Calculated properties

Compound & Symmetry & Case & Method & Remark & Result \\
\hline
polar o-phase (Pca21) HfO2 (011) film with 12 layers of metal ions and vacuum on both sides & - & polar axis c, with 1 × (F⁻ added on the positive face and O replaced by F on the negative face) per 37 Å² cell & PBEsol on r2SCAN+rVV10 geometries & not checked against measurements; the bare film is only metastable & energy change ΔE on adding charges to the faces of the bare film by uptake of HF and loss of H2O (per pair, negative when favoured) -4.454 eV \\
luzonite Ga0.75Al0.25As & P-43m & erbium substitutional on gallium (Er_{Ga}), an ordered alloy, in the growth that favours it most, with chemical potentials relative to the elements of -2.62 eV for Er and 0 eV for Ga & r2SCAN with HSE06 band edges & the guest's 4f shell is frozen; not checked against measurements & formation energy (charge 0, Fermi level at VBM) 2.12 eV; formation energy (EF = Eg/2) 2.12 eV \\
amorphous oxide of In and Ga in the atomic ratio 1:2 & - & Ga atom (with a share of the trapped electrons; neighbours O at 1.88, 1.88 and 1.93 Å; nearest metal Ga at 2.78 Å; 1.5 Å from the defect) at an O vacancy (charge 0; the missing O was bonded to 2 In and 2 Ga; nearest metals Ga at 1.5 Å, In at 1.8 Å, In at 2.2 Å, Ga at 2.5 Å and Ga at 3.7 Å) & r2SCAN ΔSCF & not checked against measurements; a learned potential made the glass & Ga 2p binding energy relative to the average for gallium in the defect-free film -0.16 eV \\
zinc-blende gallium(III) arsenide & - & sodium substitutional on gallium (Na_{Ga}), in its lowest form at each charge & r2SCAN & - & (−1/−2) thermodynamic transition level above the valence band edge 0.35 eV; pressure coefficient of the (-1/-2) charge transition level with respect to the valence band edge 8 meV/GPa; pressure dependence of the (-1/-2) level depth below EC, d(EC − ET)/dP 103 meV/GPa \\
diamond (carbon) & - & silicon–magnesium defect pair (Si_{C}–Mg_{C}), charge +1, spin 1/2, about Cs symmetry, nucleus: C with 4 C at 1.52 to 1.55 Å, 2.34 Å from the atom with the most spin, mean of 2 alike & r2SCAN on HSE06 geometries & probably depends on the cell's size & spin-up minus spin-down electron count in the atom's Voronoi cell 0.028 electrons \\
monoclinic gallia & - & selenium substitutional on oxygen (Se_{O}), on the O site with 4 Ga neighbours at a mean 2.01 Å, net spin 1 μB at charge +5 and 0 μB at charge +4 & DD-r2SCAN & it has rearranged away from the named sites; one charge is never the lowest (negative U); an unsure charge correction; from an extrapolated curve; such barriers missed their lab check, and real ones can be far lower & height of the crossing point above the initial-state minimum in the configuration coordinate diagram, electron capture at q = +5 1.13 eV \\
hydroxylated α-cristobalite SiO2(101) (single silanols, 4.9 OH/nm²) & - & reaction O-Al(OH)(OiPr)* + H2O → O-Al(OH)2* + iPrOH (co-reactant's ligand exchange; following O-H* + AlMe2(OiPr) → O-AlMe(OiPr)* + CH4 and then O-AlMe(OiPr)* + H2O → O-Al(OH)(OiPr)* + CH4; the grafted Al is bonded to one O and one OH of the surface), 1.63 nm² cell & HSE06-D3(BJ)//r2SCAN+rVV10 & - & position of the reacted slab's lowest empty electronic state relative to E_vac after release of any product gas -1.35 eV \\
a-In–Ga–Zn–O with cation ratio In:Ga:Zn = 1:2:1 & - & Ga atom (bonded to 4 O; 3.68 Å from the defect) at an O vacancy holding one H (charge -1; as H on metal; the missing O was bonded to 1 In, 1 Ga and 1 Zn; nearest metals Zn at 1.7 Å, Ga at 1.9 Å, In at 2.6 Å, Ga at 3.0 Å and Ga at 3.4 Å) & r2SCAN & such values missed their lab check; a learned potential made the glass; it may ionize in a larger cell; metals trap two of the electrons, and in HSE06 such forms are almost never as stable as charge +1 & ⁷¹Ga quadrupolar coupling constant C_Q 15.9 MHz; η (EFG) 0.26 \\
Mo & Im-3m & Os on Mo's site at the 1/2⟨111⟩ 71° mixed dislocation, Burgers vector 1/2⟨111⟩, line along ⟨111⟩, glide plane (110), one defect per 8.1 Å of line & PBEsol & - & nearest-neighbor distance of Os at the dislocation core 2.46 Å; Löwdin atomic charge of Os at the dislocation core 0.19 e; distance of the lowest-energy site from the dislocation core centre 1.3 Å; ΔV/V (Voronoi) of its most favorable site in the clean core -3.4 % \\
α-aluminium oxide & - & carbon substitutional on aluminum (C_{Al}), net spin 1 μB at charge 0 and 0 μB at charge -1 & HISS & it has rearranged away from the named sites; such values missed their lab check & vertical photoluminescence energy for electron capture at charge 0 0.87 eV; vertical photoionization energy for electron emission from charge state -1 6.62 eV; vertical PL energy, valence band hole captured by the defect at q = -1 2.82 eV; vertical optical ionization energy, hole to the valence band, initial charge state 0 8.57 eV \\
the reaction Ru(cymene)(tmm)* + O* → Ru(tmm)* + cyclo[C(CH(CH3)2)CH(O)CHC(CH3)CHCH]* on Ru(0001) precovered with 7.5 O per nm² & - & 1.59 nm² cell, cymene: p-cymene, tmm: trimethylenemethane & r2SCAN+rVV10//rev-vdW-DF2 & the same calculation in rev-vdW-DF2 missed its lab check on clean surfaces' barriers; only an estimate, as no saddle converged & activation energy relative to the separately adsorbed reactants 2.62 eV \\
out-diffusion of C at the ε-TaN(10-11) surface terminated by N & - & 1.2 C atoms/nm², from its most stable site up to 2.15 Å deep to that on the surface & RPBE + harmonic transition-state theory on rescaled rev-vdW-DF2 geometries and vibrations & not checked against measurements; a host atom moved far off its site; metastable, as a structure with a displaced host atom lies lower; rough, as the saddle is mainly a motion of other atoms & log₁₀ k (T = 200 °C, k in s⁻¹) 0.7; log₁₀ k (T = 300 °C, k in s⁻¹) 2.8; log₁₀ k (T = 400 °C, k in s⁻¹) 4.4 \\
a-In–Ga–Zn–O with cation ratio In:Ga:Zn = 1:3:6 & - & Zn atom (bonded to 4 O at 1.91 to 2.01 Å), defect-free, quenched sample 7 & LAK on r2SCAN geometries & such values missed their lab check; a learned potential made the glass & ⁶⁷Zn quadrupole coupling constant (C_Q) -15.5 MHz \\
a-InGaZnO4 with 6.9 surface OH sites per nm² & - & band of the torsion of OH bonded to Ga (one mode per cell) at the reacting site before the step O-H* + SiMe3(NMe2) → O-SiMe3* + HNMe2, 1.2 nm² cell & PBEsol & not checked against measurements; one small patch, and a learned potential made the glass; rough, from few k-points & sum of the two in-plane components of the infrared intensity per cell 88 km/mol \\
regular Si-Si bond with added H and F near the interface of SiO2 on Si0.75Ge0.25(001) strained to Si & - & 1.6 Å into the Si0.75Ge0.25 from interface 1 & TASK & one site in one model; one charge is only metastable; its depth differs with its charge; the same calculation in HSE06 missed its lab check & defect transition level (+1/0) above EV of Si0.75Ge0.25 -0.91 eV \\
gas-phase dissociation VPhCl3 → VCl3 + Ph & - & - & B2GP-PLYP-D3(BJ)//ωB97X-D3(BJ) & not checked against measurements & dissociation energy at 0 K 2.57 eV \\